When HfTiSe4 in Pc is calculated with PBEsol, the energy of mixing ΔE_mix (reference states: HfSe₂ and TiSe₂, both in space group Pca21) is 11.02 meV/atom.